Computed values

* Ba3Au2 in R-3, (0001) surface: DFT (r2SCAN) E_surf 0.43 J m⁻²